A Mn–Sn defect pair (Mn_Ga–Sn_Ga) in gallium mononitride (charge +1, spin 2, about C1 symmetry, nucleus: Ga with 4 N at 1.94 to 1.95 Å, 3.11 Å from the atom with the most spin) was studied in PBEsol on HSE06 geometries (remark: the isotropic part lacks core polarization), where its ⁶⁹Ga isotropic hyperfine coupling equals 18.3 MHz and its dipolar hyperfine coupling T(⁶⁹Ga) (A∥ = A_iso + 2T) equals 1.11 MHz.